orthorhombic Cu4AlSi in Amm2, No. 38 was studied in r²SCAN, where its volume equals 12.0 Å³/atom.